Formula, Space group, Case, Method, Remark, Result
trigonal Pt2CuAl6, P-3m1, external pressure of 2 GPa, r2SCAN, -, change in volume -1.515 %
CdZnAsI, P3m1, -, PET-MAD-S 1.6+D3(BJ) (machine-learned potential), -, lowest optical phonon at the zone centre (negative if imaginary) 30.56 cm⁻¹
monoclinic MgGeO2, C2/m, external pressure of 10 GPa, rev-vdW-DF2, -, longest distance from Mg to its first shell of neighbours 2.123 Å; change in volume -10.69 %
tetragonal ZrTiSe4, I-4m2, under uniaxial strain of +3% in the [100] direction, PBEsol, -, lattice constant c 10.41 Å; density 5.267 g/cm³; mean distance to the nearest neighbour 2.552 Å; shortest distance from Ti to its first shell of neighbours 2.506 Å; longest distance from Ti to its first shell of neighbours 2.668 Å; mean transverse strain -0.517 %
orthorhombic Fe4Co, Fmmm, applied [100]–[010] shear of +6.75%, PBEsol, -, net moment 2.19 μB/atom
In2NSb, R3m, +0.75% uniaxial strain along [11-20], PET-OMat-S (machine-learned potential), -, "energy relative to the unstrained cell 0.076 meV/atom; uniaxial stress, positive in tension 0.128 GPa"
orthorhombic perovskite sodium zinc fluoride, -, -1.5% (001) biaxial strain, CHGNet 0.3.0 (machine-learned potential), -, "energy relative to the unstrained cell 1.882 meV/atom; mean in-plane stress, positive in tension -1.720 GPa"
orthorhombic Zr2NTe, Pmm2, -, LAK, doubtful: it includes the strain energy of another functional's geometry, energy of formation -0.80 eV/atom